Compound, System, Method, Remark, "E_t − E_V (0/-1, o-HfO2) [eV]"
oxygen at an interstitial site near the junction of orthorhombic-phase HfO2(100) and amorphous SiO2, "0.1 Å into the orthorhombic HfO2 from interface 1, bonded to 4 Hf at charge +1, bonded to 3 Hf at charge -2", HISS, one site in one model; a metastable level in HSE06; the defect moves or rebonds away from this site; its depth differs with its charge; the same calculation in HSE06 missed its lab check, 4.12